Simulation summary

According to r2SCAN+rVV10, a surface Zn atom (bonded to 2 O, and to Cl of the adsorbate; 0.1 Å above the adsorbate-free surface's top heavy atom) beside the adsorbed product of the step TiCl3* → TiCl2* + Cl* (earlier: TiCl4 dissociates at its bond to Cl) on bare wurtzite ZnO(10-10) surface (coverage = 0.75/nm2) (remark: the product may have lower forms) has a shortest Zn–O bond length of 1.90 Å, a largest bonded Zn–O distance of 1.95 Å and an interatomic distance of the Zn-Cl bond (substrate to adsorbate) of 2.20 Å.